Calculated properties

Calculations on an adsorbed Pd4 cluster on the basal plane of monolayer 1T-HfS2 (unreacted adsorbed state) with r2SCAN+rVV10 (remark: this method missed its lab check) yield an energy of the heaped or upright form less the flat-lying form of 1.31 eV.
Calculations on the wet-etch step in which HBr in water breaks the W-O bond of the WO3 cluster model WO2(OH)-OWO2OH (explicit solvation by 3 extra waters, 1 molar etchant in preassociated form, bond from metal to entering group formed first) with ωB97M-V/SMD//B3LYP-D4 (remark: this method missed its lab check; the metal has fewer neighbors than in many solids, so may react far more easily than its film; the metal may hold too few waters; ωB97M-V's barriers on metals are below measured ones; forms with a further bridge, which can be much lower, were left out) yield a gas-phase electronic part of the Gibbs energy barrier at 25 °C of -18.3 kJ/mol, a continuum solvation part of the Gibbs energy barrier at 25 °C of 82.5 kJ/mol, a zero-point part of the Gibbs energy barrier at 25 °C of -7.5 kJ/mol, a thermal enthalpy part of the Gibbs energy barrier at 25 °C of -3.3 kJ/mol and an entropic (-TΔS) part of the Gibbs energy barrier at 25 °C of 5.3 kJ/mol.
Calculations on a polar o-phase (Pca21) Hf0.5Zr0.5O2 (111) film with 6 layers of metal ions and vacuum on both sides (polar axis c, Hf and Zr in alternate planes, with 1 × (OH⁻ added on the positive face and H⁺ added on the negative face), doped with 2 La for Hf and 1 O vacancy per 45 Å² cell, dopants in the outermost cation layer at the polarization's negative face) with LDA on r2SCAN+rVV10 geometries (remark: not checked against measurements) yield a solution energy (taking up hexagonal La2O3 and giving off monoclinic HfO2) of -0.868 eV per La.
Calculations on P substituting for Al at the coincidence interface of Al3Sc(111) with Si-terminated 3C-SiC(111) (one solute atom per 1.16 nm², matched at 4:13 surface cells, rotated by 13.9°, SiC strained by 4.1% and 4.1%) with DFT-r2SCAN (remark: this method missed its lab check; an idealized interface, with no sites tried inside the SiC; the conductor would break within itself first; includes a transfer of charge that parted faces wouldn't have) yield a Rice-Wang change in the work of separation per solute atom (negative if embrittling) (solute on the SiC fracture surface) of 0.19 eV and a change in the work of separation per area (solute on the SiC fracture surface) of 0.03 J/m².
With RPBE on r2SCAN+rVV10 geometries, we obtain for a hexagonal wurtzite Al0.67Sc0.33N(0001) slab between the Ti-terminated (111) surfaces of two TiN electrodes shorted together (8 cation planes thick, ordered alloy with zigzag chains of the rarer cation, rock-salt TiN strained to fit the film, single domain, with Al in place of the metal of the electrode's first plane at its top interface) (remark: not checked against measurements; the electrode is strained by up to 5.6%; an interface reacted; such voltages were far off in lab checks, mostly with the wrong sign) a built-in voltage (top electron barrier minus bottom, at zero displacement field) of -0.10 V.
With LAK on r2SCAN geometries, we obtain for a Zn atom (bonded to 4 O; 2.67 Å from the defect) at interstitial H (charge +1; as a hydroxyl; nearest metals Zn at 2.5 Å, Zn at 2.6 Å, Zn at 2.6 Å, Zn at 2.7 Å and Zn at 2.9 Å) in a-In-Zn-O (cation ratio In:Zn = 1:2) (remark: such values missed their lab check; a learned potential made the glass) a quadrupole coupling C_Q of ⁶⁷Zn of 19.6 MHz.
With HSE06-D3(BJ)//r2SCAN+rVV10, we obtain for the reaction InCH3(g) → InCH3* (adsorption of a growth species) on clean Si(111)-2×2 with adatoms (1.54 nm² cell) (remark: not checked against measurements; includes a rearrangement of the surface) an adsorption energy (negative if bound) of -2.18 eV.
With rev-vdW-DF2, we obtain for AbbA–CaaC–AbbA–BaaB-stacked 4L GaSe (sites labeled bottom to top, uppercase for anions and lowercase for cations) (remark: not checked against measurements) a mean electrostatic potential at layer 2's atoms minus layer 1's (from the bottom) of 38.5 mV, a mean electrostatic potential at layer 3's atoms minus layer 2's (from the bottom) of -25.9 mV and a mean electrostatic potential at layer 4's atoms minus layer 3's (from the bottom) of -12.3 mV.
With r2SCAN+rVV10, we obtain for the band of the O-H stretch of weakly hydrogen-bonded OH bonded to Si (the higher in wavenumber of 2 such; one mode per cell) at the reacting site after the step O-H* + RuCpEt(CO)2 → O-Ru(C5H5)(CO)2* + C2H6 on SiO2(101) (α-cristobalite, 4.9 single silanols/nm²) (computational cell 1.6 nm² in area) (remark: the product may have lower forms) a mean length of the stretching bonds of 0.961 Å, a Cartesian force constant between the bond's two atoms (along the bond) of 50.0 eV/Å² and a hydrogen-bond length from H to O of 2.29 Å.
With DFT-HSE06, we obtain for magnesium replacing germanium (MgGe) in α-quartz GeO2 [P3_121] (spin magnetic moments of 1 and 0 μB in charge states -1 and -2, respectively) a mass-weighted displacement ΔQ between the charge states (-1/-2) of 3.64 amu^½ Å and a largest displacement of an atom between the charge states (-1/-2) of 0.27 Å.
With DFT-HSE06, we obtain for monoclinic (P21/c) HfO2 with Y on 3.12% of the cation sites and F on 1.56% of the anion sites (stress-free, one quasi-random Hf31YO63F cell) (remark: not checked against measurements) a mean optical permittivity of 4.22.
With r2SCAN+rVV10, we obtain for a hexagonal wurtzite ZnO(0001) slab between the N-terminated (111) surfaces of two VN electrodes shorted together (film: 8 cation layers, single domain, electrodes: cubic (B1) VN strained to film, interfaces: abrupt) (remark: not checked against measurements; an electrode reconstructed; a band edge is near the Fermi level in r2SCAN+rVV10, so carriers may spill into the film) an out-of-plane zero-field polarization of the structure in the film's middle (counted from the layered hexagonal structure) of 82.7 μC/cm² and an electric displacement field in the film's middle of 80.9 μC/cm².
Calculations on a near-interface V_As in a pseudomorphic Al0.25Ga0.75As/GaAs(001) heterostructure (depth 3.5 Å in GaAs from interface 1, 4 Ga nearest neighbours) with DFT-HSE06 (remark: one site in one model; a metastable level; the defect moves or rebonds away from this site; not converged with the cell's size; this method missed its lab check) yield a transition level above valence band of Al0.25Ga0.75As (-2/-3) of 0.86 eV and a transition level below conduction band of Al0.25Ga0.75As (-2/-3) of 0.71 eV.
Calculations on TiO(CH3CH(CH3)O)2 on the N/Ti-terminated TiN(100) surface with rev-vdW-DF2 (remark: this method missed its lab check) yield a formation energy (against Ti(s), CH4(g), H2O(g) and H2(g)) of -1.68 eV.
With DFT-r2SCAN, we obtain for interfacial S replacing Sc in the CSL-matched Al3Sc(111)/AlN(000-1) interface with N-terminated wurtzite AlN (solute coverage 1 atom per 1.16 nm², 4:13 coincidence cell, 13.9° rotation, AlN strained 3.2% and 3.2%) (remark: not checked against measurements; an idealized interface, with no sites tried inside the AlN; the conductor would break within itself first; the fracture surfaces are metastable) a free-surface segregation energy from a substitutional site in bulk Al3Sc (negative if bound) (solute on the Al3Sc fracture surface) of -3.73 eV.
Calculations on the ligand transfer Cl* + CF3COOH → CF3COO* + HCl, which hands CF3COO to a top Mg atom (originally bonded to 5 Cl) on MgCl2(10-14) slab (periodic surface cell, 1.56 nm² in area) with transition-state theory on r2SCAN+rVV10 (remark: this method missed its lab check on barriers; a lower path may exist; the products lie above the transition state) yield a log10 of the rate of crossing the barrier in s⁻¹ (from the gas at 1 Torr, per free site, 250 °C) of 4.1, a log10 of the rate of crossing the barrier in s⁻¹ (from the gas at 1 Torr, per free site, 350 °C) of 3.4, a log10 of the rate constant of crossing the barrier in s⁻¹ (from the adsorbed state, 150 °C) of 6.1, a log10 of the rate constant of crossing the barrier in s⁻¹ (from the adsorbed state, 250 °C) of 7.3 and a log10 of the rate constant of crossing the barrier in s⁻¹ (from the adsorbed state, 350 °C) of 8.1.
Calculations on polar orthorhombic (Pca21) Hf0.5Zr0.5O2 with Sr on 3.12% of the cation sites and compensating vacancies on 1.56% of the O sites ((111) film, 0% biaxial strain, Zr16Hf15SrO63 SQS cell, homogeneous polarization switching via Pbcm with O crossing the cation planes) with DFT (LDA) (remark: not checked against measurements) yield a switching barrier of 148.2 meV per formula unit, an energy of the reversed state relative to the start, with the dopants left in place of 0.5 meV per formula unit and a spontaneous polarization (half the charge switched along c) of 65.1 μC/cm².
With DFT-HSE06, we obtain for calcium replacing yttrium paired with zirconium replacing yttrium (CaY–ZrY) in bixbyite Y2O3 (charge +1, spin 1/2, on the Y site with 6 O at a mean 2.28 Å and the Y site with 6 O at a mean 2.28 Å, about C1 symmetry, nucleus: O with 3 Y at 2.30 to 2.54 Å and 1 Ca at 2.50 Å, with the most spin) a principal ¹⁷O hyperfine value (smallest in size) of 79.3 MHz, a principal ¹⁷O hyperfine value (middle in size) of 80.7 MHz, a principal ¹⁷O hyperfine value (largest in size) of -268 MHz and a core-polarization part of the isotropic ¹⁷O hyperfine coupling of 98.9 MHz.
With r2SCAN with a full core hole, we obtain for an O atom (neighbours Zn at 1.99 Å (which has 4 O), In at 2.16 Å (6 O), Ga at 2.18 Å (5 O), In at 2.23 Å (6 O)) in amorphous In-Ga-Zn-O (In:Ga:Zn = 1:2:1) (melt-quench model no. 5, without defects, 1 eV smearing, energy calibration from the experimental ZnO peak position) (remark: not checked against measurements; a learned potential made the glass) a peak cross-section of the O K-edge absorption (1st of 2 peaks) of 1.01 Mb and a peak cross-section of the O K-edge absorption (2nd of 2 peaks) of 0.76 Mb.
With LAK on r2SCAN geometries, we obtain for amorphous In-Ga-Zn oxide (In:Ga:Zn = 2:3:1) (defect-free) (remark: such values missed their lab check; a learned potential made the glass) a mean size of the quadrupole coupling C_Q of ¹⁷O (mean over 8 quenched samples) of 3.89 MHz, a mean size of the quadrupole coupling C_Q of ¹⁷O (lowest of 8 quenched samples) of 3.68 MHz, a mean size of the quadrupole coupling C_Q of ¹⁷O (highest of 8 quenched samples) of 4.07 MHz, a scatter (1σ) of the mean size of the quadrupole coupling C_Q of ¹⁷O (over 8 quenched samples) of 0.14 MHz, a mean size of the quadrupole coupling C_Q of ⁶⁷Zn (mean over 8 quenched samples) of 21.8 MHz and a mean size of the quadrupole coupling C_Q of ⁶⁷Zn (lowest of 8 quenched samples) of 19.5 MHz.
Calculations on the band of the O-H stretch of OH bonded to two Hf (one mode per cell) at the reacting site before the step O-H* + (O)2HfCl2* → (O)3HfCl* + HCl (earlier: HfCl4 binds at O-H and loses Cl as HCl, then the grafted group loses Cl as HCl to another O-H; one surface proton had also moved) on hydroxylated monoclinic HfO2(001), with 7.6 bridging OH per nm² (1.1 nm² cell) with DFT-PBEsol yield a mean length of the stretching bonds of 0.972 Å.
Calculations on a freestanding (210)-oriented brookite (Pbca) TiO2 film 4 cation layers thick (Miller indices referred to a 9.2 × 5.4 × 5.1 Å cell, 4 HF adsorbed per 73 Å² surface cell on each side) with r2SCAN+rVV10 (remark: not checked against measurements) yield a change from the bulk in the spacing between cation layers 1 and 2 (counted from the surface, mean of both faces) of 0.1 % and a change from the bulk in the spacing between cation layers 2 and 3 (counted from the surface, mean of both faces) of 0.3 %.
With transition-state theory on RPBE with r2SCAN+rVV10's prefactor, we obtain for an individual tungsten adatom on a two-monolayer pseudomorphic ruthenium film on Ir(111) (remark: not checked against measurements; the added element's arrangement is assumed) a rate per path of hopping in the easiest direction (25 °C) of 550 s⁻¹, a rate per path of hopping in the easiest direction (100 °C) of 47000 s⁻¹, a rate per path of hopping in the easiest direction (250 °C) of 7.6e+06 s⁻¹ and a rate per path of hopping in the easiest direction (400 °C) of 1.3e+08 s⁻¹.
Calculations on Si2H6* → SiH3SiH2* + H* over Si-terminated tetragonal WSi2(112) in the presence of 4.8 CH3 per nm² (slab area 1.24 × 10⁻¹⁴ cm² per cell) with harmonic transition-state theory on r2SCAN+rVV10//rev-vdW-DF2 (remark: the same calculation in rev-vdW-DF2 missed its lab check on clean surfaces' barriers; the layer rearranges into a higher form than its reference, and a lower one may exist) yield a log10 of the backward rate constant in s⁻¹ (300 °C, per site at unit coverages) of 6.9.
Calculations on germanium replacing gallium paired with nitrogen replacing oxygen (GeGa–NO) in β-Ga2O3 [C2/m] (energetically preferred configuration in each charge state) with DFT-HSE06 (remark: the pair may not be bound; the supercell may bias an open shell's anisotropy; its two charges lie on unlike sites or axes; not checked against measurements) yield a transition level above the valence band top at a hydrostatic volume change of -1.5% (+2/+1) of 1.065 eV, a transition level above the valence band top at a hydrostatic volume change of +1.5% (+2/+1) of 1.088 eV, a transition level above the valence band top at -2% biaxial strain in the (001) plane (+2/+1) of 0.862 eV, a transition level above the valence band top at +2% biaxial strain in the (001) plane (+2/+1) of 1.164 eV, a transition level above the valence band top at -1% strain under uniaxial stress along [100] (+2/+1) of 1.006 eV and a transition level above the valence band top at +1% strain under uniaxial stress along [100] (+2/+1) of 1.144 eV.
With TASK on r2SCAN geometries, we obtain for GaP (space group F-43m) doped with C to 1.5×10²¹ cm⁻³ (6.25% substitution of Ga) (periodic dopants in charge state q = 0, undoped lattice parameters from r2SCAN, w/o SOC) (remark: not checked against measurements) a theoretical mean energy of the minority-spin impurity band in the gap (above the valence band edge) of 1.87 eV, a theoretical bottom of the minority-spin impurity band in the gap (above the valence band edge) of 1.36 eV, a theoretical top of the minority-spin impurity band in the gap (above the valence band edge) of 2.02 eV, a filling of the minority-spin impurity band in the gap of 16 %, a share on C of the minority-spin impurity band in the gap of 20 % and a share on C's neighbors of the minority-spin impurity band in the gap of 36 %.
With HSE06 on r2SCAN geometries, we obtain for an O atom (bonded to 1 In and 3 Ga; 2.90 Å from the defect) at interstitial H (charge +1; as a hydroxyl; nearest metals Ga at 2.4 Å, In at 2.6 Å, Ga at 2.6 Å, In at 2.9 Å and In at 2.9 Å) in amorphous In-Ga-Zn-O (In:Ga:Zn = 3:1:1) (remark: such values missed their lab check; a learned potential made the glass) a quadrupole coupling C_Q of ¹⁷O of 2.97 MHz.
With DFT-PBEsol, we obtain for NbN [Fm-3m] (under uniaxial tension along [221], all other stress components relaxed) (remark: not checked against measurements; in r2SCAN the structure is unstable, or nearly so, even before it's strained; the functionals may not fail in the same way; earlier instabilities weren't tested) an engineering tensile strain at the peak stress of 32.5 %.
With ωB97M-V//ωB97X-D3(BJ), we obtain for the product complex of the gas-phase ligand exchange MoBr4 + AlI3 → MoBr3I + AlBrI2 (triplet) (remark: not checked against measurements) an enthalpy at 298 K relative to the separated reactants of -80.7 kJ/mol.
Calculations on the wet-etch step in which aqueous OH⁻ breaks the Al-N bond of the AlN cluster model AlCl2(H2O)-NH2 (reactants plus 3 explicit H2O, etchant conc. 1 M, hydrolysis route) with r2SCAN-D4/SMD//B3LYP-D4 (remark: this method missed its lab check; the metal has fewer neighbors than in many solids, so may react far more easily than its film; the metal may hold too few waters; ωB97M-V's barriers on metals are below measured ones) yield a Gibbs energy barrier at 25 °C (largest rise from the reactants or any minimum reached first) of 30.6 kJ/mol and a log10 of the Eyring rate per bond in s⁻¹ (25 °C, 1 mol/L of etchant) of 7.4.
Calculations on a single Au atom adsorbed at a close-packed step of V(110) with DFT-PBEsol (remark: the same calculation in r2SCAN+rVV10 missed its lab check on barriers) yield a hopping barrier on the upper terrace of 0.320 eV, a hopping barrier along the step's foot of 0.320 eV, a Ehrlich-Schwoebel barrier by a hop (descent saddle less terrace saddle) of 0.465 eV and a Ehrlich-Schwoebel barrier by exchange (descent saddle less terrace saddle) of 0.259 eV.
With HISS, we obtain for N on O's site near the interface of amorphous HfO2 on amorphous InGa3Zn2O8 (1.5 Å into the amorphous InGa3Zn2O8 from interface 1, at a site bonded to 2 Ga + 1 Hf) (remark: one site in one model; the glass itself may hold the carrier; includes a wider rearrangement of the stack; not converged with the cell's size; the same calculation in HSE06 missed its lab check) a transition level above valence band of amorphous InGa3Zn2O8 (+1/-1) of 3.30 eV.